* Li2PtPoO6 in Pnn2: DFT (r2SCAN) mean atoms-in-molecules (AIM) charge on Li 0.91 e, mean atoms-in-molecules (AIM) charge on Pt 1.74 e, mean atoms-in-molecules (AIM) charge on Po 2.84 e, mean atoms-in-molecules (AIM) charge on O -1.07 e